gaseous LaCl2(OMe), name: dichloro(methoxo)lanthanum by binary-encounter-Bethe (BEB) theory on G0W0 levels//ωB97X-D3(BJ) (remark: not checked against measurements) → electron-impact TICS at 12 eV 0.753 Å², electron-impact TICS at 15 eV 3.38 Å², electron-impact TICS at 20 eV 7.41 Å², electron-impact TICS at 30 eV 12.6 Å², electron-impact TICS at 50 eV 16.9 Å², electron-impact TICS at 70 eV 17.6 Å²
unsupported 6-cation-layer Hf$_{0.5}$Zr$_{0.5}$O$_2$ (100) slab cleaved from the antipolar Pbca phase, indexed on a 10.0 × 5.2 × 5.1 Å cell, Hf and Zr in alternate planes, at +3% biaxial strain, bare by HSE06 on r2SCAN+rVV10 geometries (remark: not checked against measurements; it may have no barrier to the lower form; only metastable) → surface energy (mean of both faces, relative to the equally strained crystal) 1.64 J m-2, E − E$_{bulk}$(monoclinic P21/c, unstrained) 619.5 meV per cation, abs(E$_{vac}$(top face) − E$_{vac}$(bottom face)) 0.00 eV
interstitial H near the Si$_2$N$_2$O/Si(001) interface, 4.5 Å into the amorphous Si2N2O from interface 2, bonded to 1 N at charge +1, bonded to 1 N at charge -1 by HISS (remark: one site in one model; its rebonding leaves an atom further out short of a bond; the H stays a proton, with its electrons on the stack's own atoms; its depth differs with its charge; the same calculation in HSE06 missed its lab check) → U_eff (q = 0) -4.74 eV
surface-hydroxylated (0001) α-Al$_2$O$_3$ (areal density of bridging OH = 15.3 nm⁻²), O atom (in C3H8AlO2; bonded to C and Al; accepting an H bond from O) of the adsorbed product of the step O-AlMe(OiPr)* + H2O → O-Al(OH)(OiPr)* + CH4 (earlier: AlMe2(OiPr) monomer binds at O-H and loses Me as CH4), coverage 0.73 per nm² by r2SCAN on r2SCAN+rVV10 geometries (remark: the product may have lower forms) → extra electrons in the adsorbate's Bader volumes with the core hole relative to the ground state (overestimate of charge transfer) 0.15
β-Ga$_2$O$_3$ in C2/m, #12, Ti substitutional on Ga complexed with the O self-interstitial, charge 0, spin 1/2, on the Ga site with 6 O at a mean 2.00 Å, about C1 symmetry, nucleus: Ga with 4 O at 1.83 to 1.90 Å, 2.38 Å from the atom with the most spin by r2SCAN on HSE06 geometries (remark: this charge is never the stable one) → ⁶⁹Ga nuclear quadrupole coupling eQV_zz/h 24.4 MHz, N↑ − N↓ in the atom's Voronoi cell -0.004 electrons
C_O + F near the interface of amorphous SiO$_2$ on amorphous InGaZnO$_4$, 1.7 Å into the amorphous InGaZnO4 from interface 1 by HISS (remark: one site in one model; a metastable level in HSE06; the glass itself may hold the carrier; the passivant doesn't stay bonded at the defect; includes a wider rearrangement of the stack; the same calculation in HSE06 missed its lab check) → E$_t$ − E$_v$ (+1/0), a-InGaZnO$_4$ 3.14 eV, E$_t$ − E$_v$ (0/-1), a-InGaZnO$_4$ 3.28 eV
an α-In2Se3-type monolayer of Ga2SSe2 (Se-Ga-S-Ga-Se from the bottom), relaxed from a polar start, fourfold metal below and sixfold above by LDA (remark: not checked against measurements) → valence-band maximum (VBM) vs. vacuum above the slab -6.368 eV, CB edge position vs. top vacuum level -5.056 eV
amorphous In-Ga-Zn oxide (In:Ga:Zn = 3:1:1), O atom (bonded to 2 In, 1 Ga and 1 Zn; 3.76 Å from the defect) at interstitial H (charge +1; as a hydroxyl; nearest metals In at 2.4 Å, Zn at 2.6 Å, In at 2.6 Å, In at 2.9 Å and Ga at 3.0 Å) by r²SCAN (remark: not checked against measurements; a learned potential made the glass; without the cell's charged background, about 0.2 eV higher per unit of positive charge; with the core hole its sign may differ) → initial-state O 1s core-level binding energy shift relative to the O average in the defect-free film -0.11 eV, O 1s BE shift (initial state only, same atom, defective minus pristine) 0.04 eV
amorphous TaN with one added Au atom, relaxed from the largest voids, mean over sites by r²SCAN (remark: this method missed its lab check; a learned potential made the glass; an estimate, as the glass settled further at some sites; a lower path may be missing; single hops understate the barrier to diffusion) → transition-state solution energy for the easiest hop, relative to bulk gold 4.05 eV
interstitial O near the a-Al$_2$O$_3$/a-In$_3$GaZn$_2$O$_8$ interface, 2.8 Å into the amorphous In3GaZn2O8 from interface 1, bonded to 1 In + 1 O + 1 Zn at charge +2, bonded to 1 Al + 2 In + 1 Zn at charge -2, Fermi level at the VBM of amorphous In3GaZn2O8, against O2 molecules by HSE (remark: one site in one model; not checked against measurements) → E$_{form}$(q = +1) -0.64 eV
gas-phase ion-pair formation e⁻ + ZrCl2(OMe)2 → ZrCl2(OMe)⁺ + OCH3⁻ + e⁻ by CCSD(T)//ωB97X-D3(BJ) (remark: not checked against measurements) → thermochemical onset at 0 K 10.67 eV
(CH$_3$)$_3$CNH$_2$* dissociation to CH$_3$C(CH$_2$)(CH$_3$)NH$_2$* + H* on CH$_2$CHCHCH$_2$/Mo(110) with 1.8 CH$_2$CHCHCH$_2$ species/nm², 1.12 nm² cell by r2SCAN+rVV10//rev-vdW-DF2 (remark: the same calculation in rev-vdW-DF2 missed its lab check on clean surfaces' barriers; the layer has a lower arrangement that the search missed) → forward activation barrier from the adsorbed reactant 0.61 eV, ΔE$_{TS}$ relative to the clean surface (gas-phase reference for both) 0.17 eV